Simulation summary

Within LDA, InV4C2As in P-6m2 is found to have a density of states within about 0.4 eV of the Fermi level of 0.643 states/eV per atom.

Within HSE06, Al5Zn3 in R-3m is found to have a volume of 16.0 Å³ per atom.

the (110) Cu7Ag3 surface in P4mm (5.8 Å thick film) was studied in HSE06, where its work function equals 4.39 eV.

B substituting for C (B_C) (site 2 of 2) in β-diniobium carbide (1-in-9 replacement) was studied in r2SCAN, where its substitution energy equals 0.97 eV.

the (010) TaZrC2 surface in Pmmn (6.8 Å thick film) was studied in mBEEF, where its work function equals 3.47 eV.

Within r2SCAN, Se substituting for Sb (Se_Sb) (site 1 of 4) in Ga4In4As3Sb5 in Cm (20% Se-doped) (remark: doubtful) is found to have a lattice constant a of 17.30 Å, a lattice constant b of 8.792 Å and a lattice constant c of 6.166 Å.

MoCoP in Pnma was studied in r2SCAN, where its density of states within about 0.4 eV of the Fermi level equals 0.615 states/eV per atom.

Within MS-B86bl, a neutral missing O atom (v_O) (next to 1 Pt and 2 Sn) in a sheet of PtSnO4 (36-atom supercell) (remark: doubtful) is found to have an ionization potential of 6.81 eV.

Within WC, a neutral Pd vacancy (next to 4 Mg, 6 Pd and 4 Sc) in Mg2ScPd3 in P4/mmm (24-atom cell) is found to have a density of states within about 0.4 eV of the Fermi level of 0.477 states/eV per atom.

Within PBEsol, a neutral missing N atom (v_N) (site 1 of 3) in Hf6CN5 in R-3 (48-atom supercell, referenced to the pure elements) is found to have a defect formation energy of 3.17 eV.

Within HSEsol, the (100) GaPdRuZr surface in I-4m2 (4.2 Å thick film) is found to have a calculated band gap of 0.00 eV.

Within HSE06, the (100) surface of BaPtZn3 in I4mm (4.4 Å film) is found to have a calculated band gap of 0.00 eV.